DFT results

At the DFT-r2SCAN level, CuSc5S4 (C2/m) shows a number of 3d electrons per copper atom in filled states of 9.6, a centre of gravity of the occupied Cu 3d states with respect to the Fermi energy of -3.50 eV, a number of 3d electrons per scandium atom in filled states of 2.0, a centre of gravity of the occupied Sc 3d states with respect to the Fermi energy of -2.96 eV, a number of 3p electrons per sulfur atom in filled states of 4.8 and a centre of gravity of the occupied S 3p states with respect to the Fermi energy of -5.35 eV. According to r2SCAN shifted to the HSE06 gap with spin–orbit coupling, BiMgInBr6 (P-31c) has an index of refraction at 589 nm for light polarized perpendicular to the c-axis of 2.59 and a real part of the refractive index for E ∥ c at 589 nm of 2.55.